Calculated properties

| compound | system | functional | remark | electromechanical coupling kt² [%] |
|---|---|---|---|---|
| wz-Al0.75Sc0.25N containing substitutional C and O at anion-site fractions of 2.08% and 2.08%, respectively | zero pressure, one Al36Sc12CN46O SQS | DFT (LDA) | the same calculation in r2SCAN+rVV10 missed its lab check | 21.0 |
| AlN (wurtzite), In content 33.3% of cation sites | (0001) layer biaxially strained by +2%, one Al32In16N48 quasirandom cell, no configurational averaging | r2SCAN+rVV10 | this method missed its lab check | 9.1 |
| wurtzite GaN with 8.33% Sr and 8.33% Ge on the cation sublattice | zero pressure, one Ga40Sr4Ge4N48 SQS | DFT (LDA) | not checked against measurements; the atoms moved further after the cell was relaxed, which leaves some stress | 3.0 |
| GaN (wurtzite), In content 16.7% of cation sites | zero pressure, one Ga40In8N48 SQS | DFT-PBEsol | not checked against measurements | 1.9 |